First-principles data

## ordered Sc$_{0.5}$Ga$_{0.5}$N (P3m1)
r2SCAN+rVV10 results
density: 5.10 g/cm³
E$_{coh}$ per atom: 5.50 eV atom⁻¹

## Ag3 Au1 La4 Te8 (P1, triclinic)
DFT (r2SCAN) results
density: 7.19 g/cm³
energy above the lowest-energy combination of other phases: 16 meV per atom
E$_{coh}$ per atom: 4.09 eV atom⁻¹

## MoSe$_2$ (P$\bar{6}$m2)
r2SCAN+rVV10 results
density: 6.23 g/cm³
energy above the lowest-energy combination of other phases: 26 meV per atom
E$_{coh}$ per atom: 4.53 eV atom⁻¹
lab value: MoSe2 (2H, P63/mmc): density = 6.9 g/cm³; MoSe2 (P63/mmc): cohesive energy = 4.55 eV per atom (heats of formation)

## Zn2BiSb3 (P41)
r2SCAN+rVV10 results
density: 6.18 g/cm³
E$_{coh}$ per atom: 2.38 eV atom⁻¹

## Be$_6$As$_2$Se$_3$ (I$\bar{4}$m2)
r2SCAN+rVV10 results
density: 4.17 g/cm³
energy above the lowest-energy combination of other phases: 12 meV per atom
E$_{coh}$ per atom: 4.00 eV atom⁻¹

## Re$_8$CuAl$_5$ (P4/mmm)
DFT (r2SCAN) results
density: 14.30 g/cm³
energy above the lowest-energy combination of other phases: 9 meV per atom
E$_{coh}$ per atom: 6.17 eV atom⁻¹
electronic density of states at the Fermi level N(E$_F$): 0.41 per eV per atom

## LiBe$_2$BO$_4$ (I$\bar{4}$2m)
DFT (r2SCAN) results
density: 2.99 g/cm³
E$_{coh}$ per atom: 6.08 eV atom⁻¹

## Mg4Ti2O3N3 (P-3m1)
DFT (r2SCAN) results
density: 4.14 g/cm³
energy above the lowest-energy combination of other phases: 4 meV per atom
E$_{coh}$ per atom: 5.60 eV atom⁻¹
electronic density of states at the Fermi level N(E$_F$): 0.12 per eV per atom

## HfRu$_3$C (Pm$\bar{3}$m)
DFT (r2SCAN) results
density: 12.25 g/cm³
energy above the lowest-energy combination of other phases: 36 meV per atom
E$_{coh}$ per atom: 6.97 eV atom⁻¹
electronic density of states at the Fermi level N(E$_F$): 0.26 per eV per atom

## PaRe$_2$Ge (Fm$\bar{3}$m)
DFT (PBEsol) results
density: 16.31 g/cm³
electronic density of states at the Fermi level N(E$_F$): 0.91 per eV per atom

## CrNiSb$_2$ (P$\bar{3}$m1)
DFT (r2SCAN) results
density: 7.65 g/cm³
energy above the lowest-energy combination of other phases: 44 meV per atom
E$_{coh}$ per atom: 3.46 eV atom⁻¹
electronic density of states at the Fermi level N(E$_F$): 0.45 per eV per atom

## Li3InSn2 (Cmcm)
r2SCAN+rVV10 results
density: 4.84 g/cm³
energy above the lowest-energy combination of other phases: 56 meV per atom
E$_{coh}$ per atom: 2.69 eV atom⁻¹
electronic density of states at the Fermi level N(E$_F$): 0.23 per eV per atom

## LaGe$_5$ (Immm)
DFT (PBEsol) results
density: 6.79 g/cm³
energy above the lowest-energy combination of other phases: 16 meV per atom
electronic density of states at the Fermi level N(E$_F$): 0.46 per eV per atom

## Cu$_3$Al (I4/mmm)
DFT (r2SCAN) results
density: 7.50 g/cm³
energy above the lowest-energy combination of other phases: 2 meV per atom
E$_{coh}$ per atom: 4.02 eV atom⁻¹
electronic density of states at the Fermi level N(E$_F$): 0.31 per eV per atom

## Cu$_4$Te$_3$ (Pmmn)
DFT (r2SCAN) results
density: 7.28 g/cm³
E$_{coh}$ per atom: 3.28 eV atom⁻¹
electronic density of states at the Fermi level N(E$_F$): 0.396 per eV per atom
lab value: Cu4Te3 (rickardite): density = 7.54 g/cm³

## Ga2Al4Sb3As3 (I-42d)
r2SCAN+rVV10 results
density: 4.52 g/cm³
energy above the lowest-energy combination of other phases: 43 meV per atom
E$_{coh}$ per atom: 3.59 eV atom⁻¹